[r2SCAN+rVV10] Nb₂VAl(331) slab (Fm3̄m): surface energy = 2.17 J/m2
[r2SCAN+rVV10] AgHgCd2InTeS4 (C2221): density = 5.67 g/cm³, energy above competing phases = 51 meV/atom, cohesive energy = 2.93 eV/atom
[HSEsol] K₇Ba₈Nb₈(SH)S₃₁ (P1): volume = 28.5 Å³/atom
[r2SCAN+U] BaPb₂F₆ (I4/mmm), metal: La: reduction limit against La = 2.21 V, capacity for La of the first step of reduction = 91 mAh/g
[learned potential, on a structure that it relaxed and DFT didn't] Co2FeAl (Fm-3m), (110) surface: adsorption energy of NH2 by a learned potential, on a structure that it relaxed and DFT didn't = -0.52 eV, adsorption energy of NH3 by a learned potential, on a structure that it relaxed and DFT didn't = -0.80 eV, adsorption energy of NH2 less that of NH3 by a learned potential, on a structure that it relaxed and DFT didn't = 0.28 eV
[r²SCAN] La₂OSe₂ (P2₁/c): formation energy = -2.83 eV/atom
[r2SCAN+rVV10] Pt₃Te₈(101̄1) slab (R3̄): surface energy = 0.53 J/m2
[r²SCAN] InHf₃N₂ (P6₃/mmc): volume = 15.0 Å³/atom